Relaxed structures from a DFT study of the reaction Ni(iPr-dad)2* → Ni(iPr-dad)* + iPr-dad* on Ni/Si-terminated NiSi(111) precovered with 3.9 I per nm²

They can include metastable forms and reference structures, such as a clean host or a free molecule. Learned potentials proposed many of the starting structures, and made any amorphous part.

A slab (I6Ni56Si64), relaxed in rev-vdW-DF2 with the first 68 atoms held:
126
Lattice="12.7812 0 0 -2.3901 12.0786 0 0 0 30" pbc="T T F"
Si 12.391 1.375 6
Si 5.402 4.395 6
Si 11.195 7.415 6
Si 4.207 10.434 6
Ni 7.761 0.351 6.214
Ni 0.773 3.371 6.214
Ni 6.566 6.391 6.214
Ni -0.422 9.41 6.214
Si 2.795 2.331 6.349
Si 8.588 5.351 6.349
Si 1.6 8.37 6.349
Si 7.393 11.39 6.349
Si 8.068 2.721 6.425
Si 1.08 5.741 6.425
Si 6.873 8.76 6.425
Si -0.115 11.78 6.425
Ni 10.09 1.681 6.56
Ni 3.102 4.701 6.56
Ni 8.895 7.721 6.56
Ni 1.907 10.74 6.56
Si 5.46 0.657 6.774
Si 11.253 3.677 6.774
Si 4.265 6.697 6.774
Si 10.058 9.716 6.774
Ni 4.741 2.824 7.511
Ni 10.534 5.844 7.511
Ni 3.546 8.863 7.511
Ni 9.339 11.883 7.511
Ni 1.213 1.257 7.78
Ni 7.007 4.277 7.78
Ni 0.018 7.296 7.78
Ni 5.811 10.316 7.78
Si 7.483 0.404 8.517
Si 0.494 3.424 8.517
Si 6.288 6.443 8.517
Si -0.701 9.463 8.517
Ni 8.646 2.4 8.731
Ni 1.658 5.42 8.731
Ni 7.451 8.439 8.731
Ni 0.463 11.459 8.731
Si 10.668 1.36 8.866
Si 3.16 1.75 8.942
Si 3.68 4.379 8.866
Si 8.953 4.77 8.942
Si 9.473 7.399 8.866
Si 1.965 7.789 8.942
Si 2.485 10.419 8.866
Si 7.758 10.809 8.942
Ni 5.182 0.71 9.077
Ni 10.975 3.73 9.077
Ni 3.987 6.749 9.077
Ni 9.78 9.769 9.077
Si 6.345 2.706 9.291
Si -0.643 5.725 9.291
Si 5.15 8.745 9.291
Si -1.838 11.765 9.291
Ni -0.167 1.853 10.028
Ni 5.627 4.873 10.028
Ni -1.362 7.892 10.028
Ni 4.432 10.912 10.028
Ni 9.087 0.286 10.296
Ni 2.099 3.305 10.296
Ni 7.892 6.325 10.296
Ni 0.903 9.345 10.296
Si 8.368 2.453 11.033
Si 1.38 5.472 11.033
Si 7.173 8.492 11.033
Si 0.185 11.512 11.033
Ni 9.535 4.458 11.208
Ni 8.323 10.495 11.239
Ni 3.736 1.454 11.253
Ni 2.527 7.486 11.268
Si 5.765 0.39 11.405
Si 11.023 0.8 11.446
Si 11.551 3.396 11.43
Si 4.048 3.808 11.424
Si 4.559 6.416 11.41
Si 10.361 9.438 11.409
Si 2.846 9.85 11.439
Si 9.84 6.82 11.461
Ni 6.09 2.762 11.616
Ni -0.941 5.746 11.556
Ni 4.853 8.763 11.559
Ni -2.127 11.8 11.575
Si 1.438 1.724 11.77
Si 7.255 4.746 11.791
Si 0.232 7.756 11.781
Si 6.014 10.783 11.814
Ni 7.683 0.911 12.62
Ni 6.502 6.937 12.596
Ni -0.488 9.968 12.586
Ni 0.63 3.928 12.736
Ni 2.946 5.354 12.816
Ni 8.757 8.379 12.8
Ni 1.755 11.407 12.797
Ni 9.948 2.381 12.865
Ni 11.522 0.417 13.643
Si 3.365 1.354 13.635
Ni 4.491 3.458 13.62
Si 9.288 4.48 13.573
Si 8.015 10.402 13.607
Ni 10.352 6.547 13.701
Si 2.196 7.413 13.659
Ni 3.335 9.49 13.651
Si -0.395 5.579 13.888
Si 5.288 8.403 13.944
Ni 1.046 1.605 13.951
Si 6.271 2.193 14.025
Ni 6.854 4.677 13.985
Si 4.867 5.855 13.974
Ni -0.131 7.79 13.977
Si 10.66 8.918 14.014
Ni 5.672 10.682 14.038
Si -1.709 11.42 13.964
Si 3.671 11.826 13.98
Si 11.829 2.713 14.144
Si 9.354 0.567 14.17
Si 1.149 9.707 14.242
Si 2.324 3.589 14.27
Si 8.12 6.672 14.27
I 7.126 3.403 16.229
I 6.291 11.872 16.522
I 11.37 3.36 16.564
I 2.477 4.146 16.696
I 7.821 7.415 16.651
I 0.728 10.127 16.671
